Computed values

diffusion of the F interstitial or interstitialcy along the (10-12) twin boundary in WC-type TaN by r²SCAN (remark: not checked against measurements) → segregation energy referenced to the identical defect in bulk TaN (negative values favor segregation) -3.39 eV